First-principles data

sodium mercury fluoride (Na3HgF6) in R3 by r²SCAN => N(EF) 0.87 per eV per atom
barium protactinium selenide (BaPa2Se5) in I4/mcm by r2SCAN+rVV10 => N(EF) 0.42 per eV per atom